{"formula": "dissociation of adsorbed MoO(CH₂CHCH₂) into adsorbed Mo(CH₂CHCH₂) and O on Mo(110)", "xc": "rev-vdW-DF2", "breaking Mo-O bond distance at the TS [Å]": 2.81, "magnitude of the TS imaginary frequency with the slab atoms held fixed [cm-1]": 266, "q_Bader(ads) at the TS [e]": -1.58, "zero-point energy correction to the forward activation energy [eV]": -0.04}
{"formula": "*MoOBr₂ → *MoBr₂ + *O on Mo₃Si(110) (Si-terminated)", "xc": "rev-vdW-DF2", "breaking Mo-O bond distance at the TS [Å]": 2.77, "magnitude of the TS imaginary frequency with the slab atoms held fixed [cm-1]": 55, "q_Bader(ads) at the TS [e]": -1.53, "zero-point energy correction to the forward activation energy [eV]": -0.01}
{"formula": "the reaction MoO2N* → MoON* + O* on Mo/N-terminated β-Mo2N(001)", "xc": "rev-vdW-DF2", "breaking Mo-O bond distance at the TS [Å]": 2.48, "magnitude of the TS imaginary frequency with the slab atoms held fixed [cm-1]": 148, "q_Bader(ads) at the TS [e]": -1.84, "zero-point energy correction to the forward activation energy [eV]": -0.04}
{"formula": "*MoO₂I₂ → *MoOI₂ + *O on Mo₅Si₃(110) (Si-terminated)", "xc": "rev-vdW-DF2", "remark": "it probably has a faster way to split", "breaking Mo-O bond distance at the TS [Å]": 2.39, "magnitude of the TS imaginary frequency with the slab atoms held fixed [cm-1]": 204, "q_Bader(ads) at the TS [e]": -2.50, "zero-point energy correction to the forward activation energy [eV]": -0.01}